## hexagonal TbMgPd (#189)
DFT (r2SCAN) results
mean interband contribution to Im ε between 800 and 2500 nm: 42.4
mean absorption cross section per unit volume of a small sphere in water at wavelengths from 700 to 1350 nm: 5.6 μm² per μm³
mean absorption cross section per unit volume of a small sphere in water at wavelengths from 400 to 700 nm: 25.5 μm² per μm³

## triclinic ZnSnF4 (001) surface (#2)
DFT (r2SCAN) results
VBM depth below vacuum: 6.10 eV

## monoclinic Ge3AsP2 (#12)
r²SCAN+rVV10, quasi-harmonic to first order results
average linear thermal expansion coefficient from 300 to 1000 K calculated with r2SCAN: 6.6 ×10⁻⁶ K⁻¹
thermal pressure coefficient αK_T at 300 K calculated with r²SCAN: 0.40 MPa/K
mode-averaged Grüneisen parameter at 300 K calculated with the r²SCAN functional: 0.24
αV/3 at 300 K (r2SCAN): 6.3 ×10⁻⁶ K⁻¹
r2SCAN lattice thermal expansion coefficient (1/a)(da/dT) at 300 K: 7.7 ×10⁻⁶ K⁻¹
linear thermal expansion coefficient along the b axis at 300 K (r2SCAN): 5.5 ×10⁻⁶ K⁻¹

## monoclinic MgSnAsP (#9), temperature: 600, bands: hse06, carriers: electrons, doping: 19
strained cells' levels (r²SCAN, without spin-orbit coupling) results
electron DP constant: 4.4 eV

## Sr3Y2Ge3O12 garnet
DFT (r2SCAN) results
net magnetization: 0.00 μB/atom

## hexagonal MnCuGa (#194)
DFT (r2SCAN) results
formation energy from the elements: -0.19 eV atom⁻¹

## rhombohedral Y2Ti2Co15 (#166)
DFT (r2SCAN) results
bulk modulus: 155 GPa

## tetragonal CdBeS2 (#122)
hybrid DFT (HSE06) results
V/N: 19.0 A^3/atom